DFT results

| Formula | Space group | System | Functional | Remark | Result |
|---|---|---|---|---|---|
| OH-terminated α-cristobalite SiO2(101) bearing 4.9 single Si–OH groups per square nanometer | - | S atom (bonded to O and Si of the surface) of adsorbed atomic S, surface coverage 0.61 nm⁻² | HSE06 ΔSCF on r2SCAN+rVV10 geometries | not checked against measurements; at best metastable, as a reacted form is lower; a bond of the surface opens | S 2p3/2 core-level shift with respect to S bound to 2 H atoms in gaseous H2S -0.54 eV |
| monoclinic HfO2 | P21/c | Co on Hf's site, charge +1, spin 1, about C1 symmetry, nucleus: O with 1 Co at 1.86 Å and 2 Hf at 2.08 to 2.09 Å, 1.86 Å from the atom with the most spin | PBEsol on HSE06 geometries | a lower, rearranged state exists; the ground state is unsure; another electronic state than HSE06's | ¹⁷O isotropic hyperfine coupling constant -1.76 MHz; ¹⁷O dipolar hyperfine coupling T (A∥ = a_iso + 2T) 3.49 MHz; ¹⁷O quadrupole coupling constant -6.69 MHz; spin density integrated over the atom's Voronoi cell 0.007 electrons |
| Y2O3 (bixbyite), (111) surface, no adsorbates | - | ligand transfer O* + SOCl2 → O-SOCl* + Cl*, which hands Cl to a top Y atom (originally bonded to 5 O), in-plane supercell area: 1.94 nm2 | rev-vdW-DF2//r2SCAN+rVV10 | not checked against measurements | ΔE_ads before reaction (negative if bound) -1.16 eV; energy of the product relative to the separated reactants -1.56 eV |
| amorphous In-Ga-Zn oxide (In:Ga:Zn = 2:2:1) | - | In atom (bonded to 6 O; 3.65 Å from the defect) at interstitial H (charge -1; as a hydroxyl; nearest metals In at 2.6 Å, In at 2.6 Å, In at 2.7 Å, Ga at 2.8 Å and In at 2.8 Å) | HSE06 on r2SCAN geometries | such values missed their lab check, which had only other elements; a learned potential made the glass; it may ionize in a larger cell; metals trap two of the electrons, and in HSE06 such forms are almost never as stable as charge +1 | ¹¹⁵In quadrupolar coupling constant C_Q 219 MHz |
| EtNH2 adsorbed on Ru(0001), with a full layer of H in fcc hollows | - | adsorbed without dissociation, 0.99/nm² | rev-vdW-DF2 | not checked against measurements | adsorption energy, negative when adsorption is favourable -0.56 eV |
| gaseous RhCl⁻ | - | doublet, anion of: rhodium monochloride | B2GP-PLYP-D3(BJ)//ωB97X-D3(BJ) | - | electronic energy of the quartet relative to the doublet 0.00 eV |
| amorphous In-Ga-Zn-O (In:Ga:Zn = 1:1:4) | - | O atom (bonded to 4 Zn; 3.80 Å from the defect) at an O vacancy holding two H (charge 0; as two H on metals; the missing O was bonded to 1 Ga and 2 Zn; nearest metals Zn at 1.8 Å, Zn at 1.9 Å, Ga at 2.4 Å, Zn at 3.3 Å and Ga at 3.3 Å) | r2SCAN meta-GGA | not checked against measurements; a learned potential made the glass; with the core hole its sign may differ | initial-state O 1s binding energy relative to the average for oxygen in the defect-free film -0.53 eV; initial-state O 1s core-level shift (CLS) from the same atom's binding energy in the pristine structure -0.07 eV |
| aqueous reaction with reactants Br2 and GaCl2(NH2)(H2O) and products NH2Br and GaBrCl2(H2O) | - | 1 mol dm⁻³ in pure water, undissociated forms, no explicit solvent | ωB97M-V/SMD//B3LYP-D4 | checked against only a few measurements | Δ_rG(25 °C) 31.4 kJ mol⁻¹; electronic reaction energy 33.5 kJ mol⁻¹ |